First-principles data

Crystal	Space group	System	Functional	Remark	Result
BaMg3SnN4	Cm	-	SCAN	-	calculated lowest direct bandgap 1.660 eV
V3Al	Pm-3n, cubic	-0.75% uniaxial strain along [110]	MACE-MPA-0 (machine-learned potential)	doubtful: the cells may differ in a second way, such as a distortion that only some of them made, so their differences needn't come from the stated change; without LO-TO splitting	highest-frequency Γ mode without LO–TO splitting 303 cm-1
Y3Lu3Ru4In2	I4/mmm, tetragonal	-	HSE06 hybrid DFT	-	DOS near E_F (about ±0.4 eV) 0.391 states/eV per atom; maximum phonon frequency at Γ (simulation cell) 198.8 cm-1
BaMgTe2	Cmcm, orthorhombic	-	AM05	doubtful: it includes the strain energy of another functional's geometry	E_f -1.31 eV/atom
SrAuGe3	I4mm, tetragonal	-	HISS	doubtful: differences from other cells or methods may come from unequal k-meshes, smearings or other settings; without LO-TO splitting	highest-frequency Γ mode without LO–TO splitting 230 cm-1
LaGaAl	Amm2, orthorhombic	-	optB88-vdW	-	calculated bandgap 0.00 eV
Hf3ZrN3	R3m	-	r2SCAN meta-GGA	-	a 3.204 angstrom; cell length c 31.65 angstrom; calculated density 11.84 g cm⁻³; average nearest-neighbor distance 2.258 angstrom
NaBa4CuC2O10	I-42m, tetragonal	at 6 GPa	DFT (PBEsol)	without LO-TO splitting	highest-frequency Γ mode without LO–TO splitting 1456 cm-1